[HSE06 on r2SCAN geometries] amorphous InGaZnO4 of low density (5.24 g/cm³), O atom (bonded to 1 In, 1 Ga and 1 Zn; 3.72 Å from the defect) at interstitial H (charge +1; as a hydroxyl; nearest metals Zn at 2.5 Å, In at 2.7 Å, Ga at 3.2 Å, Ga at 3.4 Å and Zn at 3.5 Å) (remark: such values missed their lab check; a learned potential made the glass): quadrupole coupling C_Q of ¹⁷O = 3.13 MHz